Simulation summary

YSc4AlN6 (P3m1) | HSE | calculated VBM–CBM gap: 1.1 eV
SrCrO2 (P4/mmm), biaxial ε_∥ = -1%, (100) plane | r²SCAN | calculated VBM–CBM gap: 0.6 eV
Zr2PbP (P6_3/mmc), biaxial ε_∥ = -1.5%, (10-10) plane | LAK | calculated VBM–CBM gap: 0.0 eV
In3Ga5Se5S3 (P3m1), at 1 GPa | HSE06+D3 | calculated VBM–CBM gap: 1.7 eV
TiFe4Zn (F-43m), ε_biax = +1.6% in the (110) plane, all other strains zero | GGA-PBEsol (remark: doubtful) | calculated VBM–CBM gap: 0.0 eV
RbNiO6I (P312), at 1.5 GPa | GGA-PBEsol | calculated VBM–CBM gap: 1.2 eV
CoGe2F6 (P-1) | PBEsol+DMFT | calculated VBM–CBM gap: 4.3 eV
Mo2Ni (I4/mcm), biaxial ε_∥ = +1.6%, (001) plane | HSE | calculated VBM–CBM gap: 0.0 eV
Mn2CoPd3 (Cmmm), in the Mn2CoNi3 lattice | PBEsol+DMFT | calculated VBM–CBM gap: 0.0 eV
URhIn (P-62m), +1.5% biaxial strain in the (0001) plane, other dimensions held | HSE | calculated VBM–CBM gap: 0.0 eV
SO2 (Aea2), at 0.5 GPa | DD-r²SCANH | calculated VBM–CBM gap: 6.9 eV
RuTiTaO6 (P42nm), -1.5% biaxial strain in the (001) plane | HSE | calculated VBM–CBM gap: 1.7 eV
GdCoPb5 (P4/mmm), biaxial ε_∥ = +1%, (001) plane | r²SCAN | calculated VBM–CBM gap: 0.0 eV
Sr3NiBi2O9 (P-3m1) | HSE | calculated VBM–CBM gap: 0.0 eV
ordered Ba0.5Sr0.5CoO3 (P4/mmm), initial space group P4/mmm | revTPSS | calculated VBM–CBM gap: 0.0 eV
Y2SnC (P6_3/mmc) | HSE | calculated VBM–CBM gap: 0.0 eV
C3H3BrN2O3 (P2_1/m), biaxial ε_∥ = +1%, (100) plane | HSE06+D3 | calculated VBM–CBM gap: 4.3 eV
MgV3O8 (C2/m) | GGA-PBEsol | calculated VBM–CBM gap: 0.0 eV
ordered SnS0.5Se0.5Te (P2) | HSE | calculated VBM–CBM gap: 1.1 eV
C6H6S6 (P2_1/c), +2.4% uniaxial strain parallel to [010] | HSE06+D3 | calculated VBM–CBM gap: 3.6 eV
C2H6Mg (P2_1/c) | optB88-vdW | calculated VBM–CBM gap: 3.7 eV
Ti6NbAl5 (Cmmm), biaxial ε_∥ = +1.6%, (010) plane | HSE | calculated VBM–CBM gap: 0.0 eV
Sr2CoN2O8 (C2/m) | optPBE-vdW (remark: doubtful: the gap is so narrow that the bands may be crossed or inverted) | calculated VBM–CBM gap: 0.1 eV
ScNbMnFe (F-43m) | PBEsol+SOC | calculated VBM–CBM gap: 0.0 eV